Simulation summary

* tetragonal Co2 Ga2 Sr1 [I4/mmm, no. 139], (1 0 0) slab, 4.1 Å film: DFT (LDA) work function φ 3.58 eV